Calculated properties

Calculations on a loss peak (mostly the O-H stretch of OH bonded to Si) in the infrared difference spectrum (after less before, reacting groups only, field normal to the surface, 20 cm-1 line width) of the step O-SiMe3* + BCl3 → O-BCl2* + SiMe3Cl (earlier: SiMe3(NMe2) binds at O-H and loses NMe2 as HNMe2) on Q³ α-cristobalite SiO<sub>2</sub>(101) surface (4.9 SiOH nm⁻²) (1.6 nm² surface cell) with r2SCAN+rVV10 (remark: not checked against measurements; the product may have lower forms) yield a magnitude of the negative IR difference peak per cell, as the intensity of one line of equal height of 24 km/mol. With r2SCAN+rVV10, we obtain for a loss peak (mostly the O-H stretch of OH bonded to Ga and In) in the infrared difference spectrum (after less before, reacting groups only, field normal to the surface, 20 cm-1 line width) of the step O-H* + O-HfCl3* → (O)2HfCl2* + HCl (earlier: HfCl4 binds at O-H and loses Cl as HCl) on a-InGaZnO<sub>4</sub> (6.9 OH/nm²) (1.2 nm² surface cell) (remark: not checked against measurements; one small patch, and a learned potential made the glass; the product may have lower forms) a magnitude of the negative IR difference peak per cell, as the intensity of one line of equal height of 18 km/mol. Calculations on a loss peak (mostly the O-H stretch of weakly hydrogen-bonded OH bonded to two Hf; the higher in wavenumber of 2 such) in the infrared difference spectrum (after less before, reacting groups only, field normal to the surface, 20 cm-1 line width) of the step O-HfCl3* + H2O → O-HfCl2(OH)* + HCl (earlier: HfCl4 binds at O-H and loses Cl as HCl) on a-HfO<sub>2</sub> (6.7 OH/nm²) (1.2 nm² surface cell) with r2SCAN+rVV10 (remark: not checked against measurements; one small patch, and a learned potential made the glass; the product may have lower forms) yield a magnitude of the negative IR difference peak per cell, as the intensity of one line of equal height of 1.8 km/mol. With r2SCAN+rVV10, we obtain for a loss peak (mostly the Si-H stretch of SiH bonded to three Si) in the infrared difference spectrum (after less before, reacting groups only, field normal to the surface, 20 cm-1 line width) of the step Si-H* + Hf(NEt2)4 → Si-Hf(NEt2)3* + HNEt2 on H–Si(100)(2×1) with one Si–H bond per dimer atom (1.2 nm² surface cell) (remark: not checked against measurements; the product may have lower forms) a magnitude of the negative IR difference peak per cell, as the intensity of one line of equal height of 52 km/mol. With r2SCAN+rVV10, we obtain for a loss peak (mostly the scissor of SH2 bonded to Zn) in the infrared difference spectrum (after less before, reacting groups only, field normal to the surface, 20 cm-1 line width) of the step S-H* + HfCl4 → S-HfCl3* + HCl on mixed adlayer of H<sub>2</sub>S, SH and H on sphalerite-structure ZnS(110), formed by adsorbing one molecule per top-layer Zn and dissociating a third of the molecules (1.2 nm² surface cell) (remark: not checked against measurements; the product may have lower forms) a magnitude of the negative IR difference peak per cell, as the intensity of one line of equal height of 1.7 km/mol. Calculations on a loss peak (mostly the O-H stretch of OH bonded to three Zn) in the infrared difference spectrum (after less before, reacting groups only, field normal to the surface, 20 cm-1 line width) of the step O-H* + HfCl4 → O-HfCl3* + HCl on hydroxylated w-ZnO(0001) with a bridging OH density of 5.6 nm⁻² (1.1 nm² surface cell) with r2SCAN+rVV10 (remark: not checked against measurements; the slab has an unscreened polarization field; the product may have lower forms) yield a magnitude of the negative IR difference peak per cell, as the intensity of one line of equal height of 4.1 km/mol. With r2SCAN+rVV10, we obtain for a loss peak (mostly the O-H stretch of hydrogen-bonded OH bonded to Si) in the infrared difference spectrum (after less before, reacting groups only, field normal to the surface, 20 cm-1 line width) of the step O-H* + HfCl4 → O-HfCl3* + HCl on β-Si<sub>3</sub>N<sub>4</sub>(0001) with surface densities of 6.0 nm⁻² for OH and 6.0 nm⁻² for NH (1.5 nm² surface cell) (remark: not checked against measurements; the product may have lower forms) a magnitude of the negative IR difference peak per cell, as the intensity of one line of equal height of 14 km/mol.